B$_\text{i}$[0] in Ga$_{6}$Sr (P4/mmm) (Ga-rich environment, 28 atoms per supercell) was studied in LDA (remark: doubtful: it includes the strain energy of another functional's geometry), where its ΔE$_{f}$ equals 3.07 eV.